Crystal, System, Method, Remark, E_TS (vs. free gas + empty glass) [eV], E_a (from the molecule's lowest state next to the bond) [eV]
ordinary-density a-SiO2 constructed with a bond-switching algorithm, "reaction Si-O + HBr → Si-Br + H-O of one molecule with one Si-O bond, at a typical Si–O–Si linkage of 146°, breaking bond 1.61 Å, target Si bonded to 4 O, leaving O to 2 Si", PBE0-D3(BJ) on r²SCAN+rVV10 geometries, "barely checked against measurements; the glass is a bond-switching model; probably about 0.2 eV too low, to judge by coupled cluster on molecules; the attacked bond doesn't fully break", 2.10, 1.00
"H-containing amorphous SiOCN (11 at.% H, simulated as Si40O40N18C10H14)", "reaction Si-N + H2S → Si-SH + H-N of one molecule with one Si-N bond, attack on Si bonded to 3 O and 1 N at one representative 1.74 Å bond, leaving N bonded to 1 H and 2 Si, its other bonds at 107° and 139° to the attacked one", rev-vdW-DF2 on r²SCAN+rVV10 geometries, "barely checked against measurements; the glass is a bond-switching model; probably about 0.2 eV too low, to judge by coupled cluster on molecules; the attacked bond doesn't fully break", 2.14, 2.53